Calculated properties

compound & symmetry & system & method & remark & electron effective mass [mₑ] \\
\hline
Na$_4$TeO$_5$ & I4 & - & mBJ & - & 0.96 \\
alpha-carbon tetrafluoride & - & under 1.5 GPa pressure & r2SCAN+D3(BJ) & - & 0.65 \\
Ba$_2$BiAsO$_6$ & Fm$\bar{3}$m & - & HSE06 hybrid DFT & - & 0.31 \\
BS (boron monosulfide) & Fmm2 & - & DFT-LDA & doubtful & 0.58 \\
Ag$_3$TaSSe$_3$ & R3m & (11$\bar{2}$0) plane strained biaxially by -2% & r2SCAN meta-GGA & doubtful & 1.14 \\
MgHgSn2P4 & I-4 & - & HSE06 hybrid DFT & - & 0.10 \\
In$_5$AlP$_5$Sb & Pmm2 & - & DFT (PBEsol) & doubtful: the gap is so narrow that the bands may be inverted & 0.05 \\
CaPdO3 & P63/mmc & at 12 GPa & DFT (PBEsol) & - & 0.77 \\
MgHgBeS3 & P3m1 & - & r2SCAN meta-GGA & - & 0.22 \\
YTaO$_4$ (yttrium tantalate) & Cmc2$_1$ & - & BEEF-vdW & - & 1.66 \\
Zr$_2$SnS$_6$ & P$\bar{3}$m1 & (0001) plane strained biaxially by -1.2% & rev-vdW-DF2 & - & 0.50 \\
MgAl2S4 & R-3m & - & rev-vdW-DF2 & doubtful & 0.27 \\
SrCaPb & Pnma & [010]–[001] shear strain: +2.4% & DFT-LDA & doubtful: the gap is so narrow that the bands may be inverted & 0.13 \\
SrLiSb & P6$_3$/mmc & - & DFT-LDA & - & 0.36 \\
Ba$_3$Ga$_2$O$_6$ & R$\bar{3}$c & - & DFT (PBEsol) & - & 0.43 \\
AuC2N3 & Cmcm & - & r2SCAN meta-GGA & - & 0.28 \\